Computed values

r2SCAN run on C on O's site with added H near the interface of amorphous Al2O3 on bixbyite In2O3(001), 6.2 Å into the bixbyite In2O3 from interface 1 (remark: one site in one model; includes a wider rearrangement of the stack; an unsure charge correction; its depth differs with its charge; the passivant doesn't stay bonded at the defect; not checked against measurements) finished: binding energy (positive if bound) relative to interstitial H 7.3 Å into the bixbyite In2O3 (Fermi level at the VBM of bixbyite In2O3) = -0.91 eV, binding energy (positive if bound) relative to interstitial H 7.3 Å into the bixbyite In2O3 (Fermi level at mid-gap of bixbyite In2O3) = -0.91 eV